Simulation summary

Within PBE+D3(BJ), CdI2-type SnSe<sub>2</sub> (+2.4% biaxial strain in the (0001) plane, other dimensions held) (remark: without LO-TO splitting) is found to have a highest phonon wavenumber at q = 0 (without LO–TO splitting) of 230 cm^-1.
AlYAs<sub>2</sub> in P4/mmm was studied in GGA-PBEsol, where its lowest optical phonon frequency at Γ (imaginary shown as negative) equals -69.04 cm^-1.